First-principles data

## reaction Ir(EtCp)(cod)* + O* → Ir(cyclo[CCH2CH2CHCHCH2CH2CH])(EtCp)* + OH* on Ir(100), cod: 1,5-cyclooctadiene
harmonic transition-state theory on r²SCAN+rVV10//rev-vdW-DF2 results
remark: the same calculation in rev-vdW-DF2 missed its lab check on barriers; an adsorbate's ring lies on the surface, and has nearly left its metal
base-10 logarithm of the per-site reverse rate constant in s⁻¹ at 300 °C and unit coverages: -36.5

## reaction Ru(PhEt)(chd)* → Ru(cyclo[C(CHCH3)CHCHCHCHCH])(chd)* + H* on Ru(0001), PhEt: ethylbenzene, chd: 1,3-cyclohexadiene
harmonic transition-state theory on RPBE//rev-vdW-DF2 results
remark: an adsorbate's ring lies on the surface, and has nearly left its metal
base-10 logarithm of the per-site reverse rate constant in s⁻¹ at 300 °C and unit coverages: -2.4